Simulation summary

With PBEsol ΔSCF on r2SCAN+rVV10 geometries, we obtain for a surface Ta atom (bonded to 5 N, and to O of the adsorbate; level with the adsorbate-free surface's top heavy atom) beside intact adsorbed NO on clean, distorted cubic TaN(100) surface (at a coverage of 0.65/nm²) (remark: its lab check passed, but had no case like this; the thin slab distorts; the surface is metastable, as it has a lower form; the slab is probably too thin, so it may be 0.4 eV off; a bond of the surface opens) a tantalum 4f7/2 core-electron binding energy shift (ΔCEBE) from the same level in the substrate of 0.24 eV.